compound & symmetry & system & theory & remark & substitution energy [eV] \\
\hline
hexagonal Al$_{2}$SrP$_{2}$ & P6$_{3}$/mmc, no. 194 & lead-on-aluminum substitution (PbAl), 1 in 12 & hybrid DFT (HSE06) & doubtful: it includes the strain energy of another functional's geometry & 1.82 \\
Hf5AlSn2 & C2/c & Sc substituting for Hf (15-fold site), 1 in 20 & rev-vdW-DF2 & doubtful: it includes the strain energy of another functional's geometry & -0.15 \\
monoclinic GaInPSb & Cm, no. 8 & aluminum-on-indium substitution (AlIn) (next to 1 P and 3 Sb), 1 in 9 & SCAN+rVV10 & doubtful: it includes the strain energy of another functional's geometry & -0.45 \\
Hf2InTe4 & P2/m & Nb substituting for Hf (site 1 of 2), 1 in 8 & hybrid DFT (HSE06) & doubtful: it includes the strain energy of another functional's geometry & 1.34 \\
tetragonal Ti$_{3}$GeO$_{8}$ & P$\bar{4}$m2, no. 115 & tantalum-on-titanium substitution (TaTi) (site 1 of 2), 1 in 12 & DFT (r2SCAN) & - & 0.98 \\
hexagonal Zr$_{3}$CN$_{2}$ & P$\bar{6}$m2, no. 187 & silicon-on-carbon substitution (SiC), 1 in 6 & MACE-MPA-0 (machine-learned potential) & - & 3.02 \\
orthorhombic Al$_{4}$NP$_{3}$ & Amm2, no. 38 & lead-on-aluminum substitution (PbAl) (next to 4 P), 1 in 24 & BLYP & doubtful: it includes the strain energy of another functional's geometry & 3.54 \\
monoclinic PdGeSe$_{3}$ & C2/m, no. 12 & chlorine-on-selenium substitution (ClSe) (site 1 of 3), 1 in 18 & hybrid DFT (HSE06) & doubtful: it includes the strain energy of another functional's geometry & 0.86 \\
monoclinic SnVW$_{2}$S$_{8}$ & Cm, no. 8 & chromium-on-tungsten substitution (Cr$_{W}$) (site 1 of 2), 1 in 4 & DFT (LDA) & doubtful: it includes the strain energy of another functional's geometry & 0.88 \\
monoclinic Bi$_{3}$Sr$_{2}$ & C2/m, no. 12 & tin-on-bismuth substitution (SnBi) (9-fold site), 1 in 15 & hybrid DFT (HSE06) & doubtful: it includes the strain energy of another functional's geometry & 0.49 \\
delafossite PdCoO2 & R-3m & Au substituting for Co, 1 in 7 & DFT (r2SCAN) & - & 6.05 \\
AlSb & F-43m & Se substituting for Al, 1 in 27 & PET-OMat-S (machine-learned potential) & - & 1.54 \\
Sb2AsS2 & C2/m & Si substituting for As, 1 in 6 & DFT (LDA) & - & 0.92 \\
tetragonal TaHfSe & P4/nmm, no. 129 & niobium-on-tantalum substitution (NbTa), 1 in 8 & MS-B86bl & doubtful: it includes the strain energy of another functional's geometry & -0.12 \\
tetragonal AuLa$_{5}$ & P4/mmm, no. 123 & calcium-on-lanthanum substitution (CaLa) (next to 12 La), 1 in 20 & DFT (r2SCAN) & - & 0.16 \\
cubic CoTaGe & F$\bar{4}$3m, no. 216 & ruthenium-on-cobalt substitution (RuCo), 1 in 8 & SevenNet-l3i5 (machine-learned potential) & - & -0.23 \\